DFT results

[r2SCAN molecular dynamics] fluorinated monoclinic HfO2(001), with 7.6 bridging F per nm², recoil ejection of HfF from the surface, kick along the outward normal to the group HfF as a whole with ligands that it shared with its neighbours, which has 4 Hf-O, 1 Hf-F and 1 F-Hf bonds to the surface and whose Hf lies 1.13 Å below the highest atom, 1.06 nm² cell at 0 K, one trajectory after a recoil of 14.26 eV (remark: may be off, as the trajectory didn't conserve energy well): magnetic moment summed over the atomic spheres of the HfF at 184.87 fs = 0.00 μ_B, magnetic moment summed over the atomic spheres of the HfF at 247.78 fs = 0.00 μ_B